According to HSE06 with spin-orbit coupling where it matters, averaged at 300 K, over all directions, Ca4ZnO5 [C2/m] (carriers: both) has an average effective mass of holes with the HSE06 hybrid functional of 2.83 m₀.

According to HSE06 with spin-orbit coupling where it matters, averaged at 300 K, S4N2 [P42nm] has an average effective mass of holes with the HSE06 hybrid functional of 11.90 m₀.

At the HSE06 with spin-orbit coupling where it matters, averaged at 300 K, over all directions level, BeGeAsP [Cc] shows an average effective mass of holes with the HSE06 hybrid functional of 0.332 m₀.

According to HSE06 with spin-orbit coupling where it matters, averaged at 300 K, over all directions, CdGaON [Pca21] (carriers: holes) has an average effective mass of holes with the HSE06 hybrid functional of 1.22 m₀.

At the HSE06 with spin-orbit coupling where it matters, averaged at 300 K, over all directions level, HgInAsSe [R3m] shows an average effective mass of holes with the HSE06 hybrid functional of 0.31 m₀.

According to HSE06 with spin-orbit coupling where it matters, averaged at 300 K, over all directions, Sb4Te3Se3 [Cm] has an average effective mass of holes with the HSE06 hybrid functional of 0.15 m₀.

According to HSE06 with spin-orbit coupling where it matters, averaged at 300 K, over all directions, Sr2PdO3 [Immm] has an average effective mass of holes with the HSE06 hybrid functional of 1.69 m₀.

According to HSE06 with spin-orbit coupling where it matters, averaged at 300 K, ZrOTe [P4/nmm] has an average effective mass of holes with the HSE06 hybrid functional of 0.43 m₀.

At the HSE06 with spin-orbit coupling where it matters, averaged at 300 K, over all directions level, Sr2CdSbP [Cmc21] (carriers: holes) shows an average effective mass of holes with the HSE06 hybrid functional of 0.485 m₀.

At the HSE06 with spin-orbit coupling where it matters, averaged at 300 K, over all directions level, AgAl3As2Te2 [P-4m2] shows an average effective mass of holes with the HSE06 hybrid functional of 0.66 m₀.

At the HSE06 with spin-orbit coupling where it matters, averaged at 300 K, over all directions level, Al2GeS [I-42d] shows an average effective mass of holes with the HSE06 hybrid functional of 0.69 m₀.

At the HSE06 with spin-orbit coupling where it matters, averaged at 300 K, over all directions level, Zn3BeTe4 [P-43m] shows an average effective mass of holes with the HSE06 hybrid functional of 0.48 m₀.

At the HSE06 with spin-orbit coupling where it matters, averaged at 300 K, over all directions level, chalcopyrite BeSiAs2 (carriers: holes) shows an average effective mass of holes with the HSE06 hybrid functional of 0.38 m₀.

At the HSE06 with spin-orbit coupling where it matters, averaged at 300 K, over all directions level, CoSbS [P213] shows an average effective mass of holes with the HSE06 hybrid functional of 0.414 m₀.

According to HSE06 with spin-orbit coupling where it matters, averaged at 300 K, Tl2SnAs2S6 [P-3] has an average effective mass of holes with the HSE06 hybrid functional of 0.94 m₀.

Measurements on ZnTe (phase not stated) find a hole mass of 0.6 m_e (directional geometric average mass). According to HSE06 with spin-orbit coupling where it matters, averaged at 300 K, over all directions, wurtzite ZnTe [P63mc] has an average effective mass of holes with the HSE06 hybrid functional of 0.49 m₀.

According to HSE06 with spin-orbit coupling where it matters, averaged at 300 K, GeIBr [R-3m] has an average effective mass of holes with the HSE06 hybrid functional of 2.17 m₀.

At the HSE06 with spin-orbit coupling where it matters, averaged at 300 K, over all directions level, Ga3BN4 [Cm] shows an average effective mass of holes with the HSE06 hybrid functional of 0.76 m₀.

According to HSE06 with spin-orbit coupling where it matters, averaged at 300 K, over all directions, MgCdSi2P4 [I-4] has an average effective mass of holes with the HSE06 hybrid functional of 0.57 m₀.

At the HSE06 with spin-orbit coupling where it matters, averaged at 300 K, over all directions level, ZnAl2O4 spinel shows an average effective mass of holes with the HSE06 hybrid functional of 1.82 m₀.

According to HSE06 with spin-orbit coupling where it matters, averaged at 300 K, over all directions, AgInSeS [I212121] has an average effective mass of holes with the HSE06 hybrid functional of 0.70 m₀.

Experiment gives PbTe (Fm-3m) a hole mass of 0.14 m_e (halite, density-of-states). According to HSE06 with spin-orbit coupling where it matters, averaged at 300 K, over all directions, rocksalt PbTe [Fm-3m] (carriers: holes) has an average effective mass of holes with the HSE06 hybrid functional of 0.06 m₀.

At the HSE06 with spin-orbit coupling where it matters, averaged at 300 K, over all directions level, BiAl2S4 [P4/nnc] shows an average effective mass of holes with the HSE06 hybrid functional of 1.42 m₀.

According to HSE06 with spin-orbit coupling where it matters, averaged at 300 K, over all directions, AgZnInSe3 [Cc] (carriers: holes) has an average effective mass of holes with the HSE06 hybrid functional of 0.62 m₀.

According to HSE06 with spin-orbit coupling where it matters, averaged at 300 K, over all directions, Ga8O5(BO4)(BO3)3 [Cm] has an average effective mass of holes with the HSE06 hybrid functional of 37.84 m₀.

According to HSE06 with spin-orbit coupling where it matters, averaged at 300 K, over all directions, AgIn5Se4S4 [P-42m] has an average effective mass of holes with the HSE06 hybrid functional of 1.13 m₀.

According to HSE06 with spin-orbit coupling where it matters, averaged at 300 K, over all directions, Ag2TiO3 [C2/c] has an average effective mass of holes with the HSE06 hybrid functional of 3.29 m₀.

At the HSE06 with spin-orbit coupling where it matters, averaged at 300 K, over all directions level, Ag2ZnSiTe4 [I-4] (carriers: holes) shows an average effective mass of holes with the HSE06 hybrid functional of 0.43 m₀.

According to HSE06 with spin-orbit coupling where it matters, averaged at 300 K, over all directions, CdSiAsP [Cc] (carriers: holes) has an average effective mass of holes with the HSE06 hybrid functional of 0.329 m₀.

According to HSE06 with spin-orbit coupling where it matters, averaged at 300 K, Cd3SbCl3 [Pm] (carriers: both) has an average effective mass of holes with the HSE06 hybrid functional of 0.36 m₀.

According to HSE06 with spin-orbit coupling where it matters, averaged at 300 K, over all directions, Ca2Nb2O7 [Fd-3m] has an average effective mass of holes with the HSE06 hybrid functional of 2.83 m₀.

At the HSE06 with spin-orbit coupling where it matters, averaged at 300 K, over all directions level, defect chalcopyrite ZnAl2Te4 shows an average effective mass of holes with the HSE06 hybrid functional of 0.66 m₀.